DFT results

Crystal, Space group, Functional, Result
NbMo7, I4/mmm, r²SCAN, mass density 9.978 g cm⁻³; nearest-neighbor distance averaged over all atoms 2.736 Å; length of lattice vector a 4.477 Å; unit cell dimension c 12.70 Å; average Nb-site bond length (8 nearest neighbors) 2.754 Å
orthorhombic Ti₂Al, Immm, r²SCAN, mass density 4.125 g cm⁻³; nearest-neighbor distance averaged over all atoms 2.807 Å; length of lattice vector a 2.951 Å; cell length b 3.786 Å; unit cell dimension c 8.845 Å; average Al-site bond length (12 nearest neighbors) 2.858 Å